crystal & symmetry & theory & remark & heat of formation [eV/atom] \\
\hline
TiGe2O6 & C2, monoclinic & GGA-PBE & - & -1.99 \\
TaNb2WO8 & Cmm2 & GGA-PBE & doubtful: it includes the strain energy of another functional's geometry & -2.41 \\
ordered Al0.6Ga0.4P0.6As0.4 & Cm, monoclinic & r²SCAN & doubtful: it includes the strain energy of another functional's geometry & -0.61 \\
BaSrZnTeO6 & F-43m & GGA-PBEsol & - & -2.08 \\
Pd6Si2Ge & P-6 & r²SCAN & doubtful: it includes the strain energy of another functional's geometry & -0.65 \\
calcium lead titanium oxide (Ca2PbTiO6) & I4/m, tetragonal & RPBE & doubtful: it includes the strain energy of another functional's geometry & -2.14 \\
SnGe2CSi8 & C2, monoclinic & LDA & - & 0.18 \\
InGaAlAs3 & P3m1 & GGA-PBEsol & - & -0.29 \\
ordered Sn0.6Si0.1Ge0.3 & Pm, monoclinic & GGA-PBEsol & - & 0.06 \\
indium gallium aluminum nitride (InGa4AlN6) & P3, trigonal & PET-OMAD-S (machine-learned potential) & - & -0.65 \\
PdPtGe2 & Pmn21 & LDA & - & -0.53 \\
ThSb & Fm-3m & LDA & doubtful: it includes the strain energy of another functional's geometry & -0.89 \\